Calculated properties

We ran r2SCAN shifted to the HSE06 gap on Na2HfWO6 (space group R-3, no. 148) and found that its refractive index at long wavelengths is 2.11, its electronic permittivity is 4.46, its refractive index at 589 nm is 2.19, its birefringence at long wavelengths is 0.006, its birefringence at 589 nm is 0.010 and its Abbe number is 19.
We ran r2SCAN shifted to the HSE06 gap on NaLiPbO3 (space group C2/m, no. 12) and found that its refractive index at long wavelengths is 2.00, its electronic permittivity is 4.00, its refractive index at 589 nm is 2.08, its birefringence at long wavelengths is 0.073, its birefringence at 589 nm is 0.080 and its Abbe number is 15.
We ran r2SCAN+U shifted to the HSE06 gap on BaFeO4 (space group Pnma, no. 62) and found that its refractive index at long wavelengths is 2.12, its electronic permittivity is 4.48, its refractive index at 589 nm is 2.23, its birefringence at long wavelengths is 0.076, its birefringence at 589 nm is 0.084 and its Abbe number is 12.
When MgCoSi2O6 (space group C2/c, no. 15) is calculated with r2SCAN+U shifted to the HSE06 gap, the refractive index at long wavelengths is 1.68, the electronic permittivity is 2.81, the refractive index at 589 nm is 1.69, the birefringence at long wavelengths is 0.011, the birefringence at 589 nm is 0.010 and the Abbe number is 61.
We ran r2SCAN+rVV10 shifted to the HSE06 gap on Fr2TiS3 (space group Cmcm, no. 63) and found that its refractive index at long wavelengths is 2.24, its electronic permittivity is 5.04, its refractive index at 589 nm is 2.53, its birefringence at long wavelengths is 0.228, its birefringence at 589 nm is 0.649 and its onset of direct absorption at 1 per μm is 2.28 eV.
We ran r2SCAN shifted to the HSE06 gap on KBiHg2F8 (space group Pmmm) and found that its refractive index at long wavelengths is 1.72, its electronic permittivity is 2.95, its refractive index at 589 nm is 1.75, its birefringence at long wavelengths is 0.025, its birefringence at 589 nm is 0.029 and its Abbe number is 31.
We ran r2SCAN+rVV10 shifted to the HSE06 gap on Sr3GeS4 (space group Pmn21, no. 31) and found that its refractive index at long wavelengths is 2.32, its electronic permittivity is 5.38, its refractive index at 589 nm is 2.48, its birefringence at long wavelengths is 0.046, its birefringence at 589 nm is 0.043 and its Abbe number is 9.1.
When C6H8N12Zn (space group P-1, no. 2) is calculated with r2SCAN+rVV10 shifted to the HSE06 gap, the refractive index at long wavelengths is 1.76, the electronic permittivity is 3.10, the refractive index at 589 nm is 1.79, the birefringence at long wavelengths is 0.329, the birefringence at 589 nm is 0.360 and the Abbe number is 32.
When BiCo2F9 (space group C2, no. 5) is calculated with r2SCAN+U shifted to the HSE06 gap, the refractive index at long wavelengths is 1.71, the electronic permittivity is 2.94, the refractive index at 589 nm is 1.77, the birefringence at long wavelengths is 0.088, the birefringence at 589 nm is 0.110 and the Abbe number is 16.
When TlSnHF6 (space group P1) is calculated with r2SCAN shifted to the HSE06 gap, the refractive index at long wavelengths is 1.55, the electronic permittivity is 2.41, the refractive index at 589 nm is 1.57, the birefringence at long wavelengths is 0.034, the birefringence at 589 nm is 0.035 and the Abbe number is 42.
When AgBi2InSe5 (space group Cmc21, no. 36) is calculated with r2SCAN+rVV10 shifted to the HSE06 gap, the refractive index at long wavelengths is 3.36, the electronic permittivity is 11.3, the refractive index at 589 nm is 4.25, the birefringence at long wavelengths is 0.218, the birefringence at 589 nm is 0.365 and the onset of direct absorption at 1 per μm is 1.85 eV.
When PrWN3 (space group R3c) is calculated with r2SCAN shifted to the HSE06 gap, the refractive index at long wavelengths is 3.26, the electronic permittivity is 10.6, the refractive index at 589 nm is 3.73, the birefringence at long wavelengths is 0.383, the birefringence at 589 nm is 0.551 and the onset of direct absorption at 1 per μm is 2.39 eV.